DFT results

According to hybrid DFT (HSE06), a substitutional Ag impurity at the Mo site in TiV2Mo in F-43m (25% Ag doping) has a density of states within about 0.4 eV of the Fermi level of 1.030 states/eV per atom.
According to DFT (r2SCAN), a neutral Y-on-Pt antisite (5-fold site) in Y2Pt3AgGe4 in P-4m2 (cell size N_atoms = 30) has a density of states within about 0.4 eV of the Fermi level of 0.369 states/eV per atom.
According to DFT (r2SCAN), a substitutional Al impurity at the Si site in LaCu2GeSi in I4mm (1/5 substitution) has a density of states within about 0.4 eV of the Fermi level of 0.304 states/eV per atom.
At the DFT-PBEsol level, the neutral In vacancy in IrZnIn2 in P6_3/mmc (cell size N_atoms = 32) shows a density of states within about 0.4 eV of the Fermi level of 0.314 states/eV per atom.
According to DFT-PBEsol, a neutral Hf interstitial in BaHf4S8 in R-3m (26-atom cell) (remark: doubtful: this method may have relaxed the cell to another structure than the given one) has a density of states within about 0.4 eV of the Fermi level of 0.383 states/eV per atom.
According to DFT-PBEsol, Co substituting for Cu in AgCuIn4 in Fmmm (1 in 4) has a density of states within about 0.4 eV of the Fermi level of 0.427 states/eV per atom.
At the DFT (LDA) level, Ca2RhIn3 in P6_3/mmc shows a density of states within about 0.4 eV of the Fermi level of 0.520 states/eV per atom.
According to DFT (r2SCAN), a substitutional Li impurity at the Si site (site 2 of 2) in Pd2Si (dipalladium silicide) in P31m (1/9 substitution) has a density of states within about 0.4 eV of the Fermi level of 0.301 states/eV per atom.